{"formula": "Ag2PtHf", "sg": "I4/mmm", "xc": "DFT (LDA)", "calculated Eg [eV]": 0.00}
{"formula": "HgPb2S2Se", "sg": "P-3m1", "xc": "DSH+SOC", "calculated Eg [eV]": 0.57}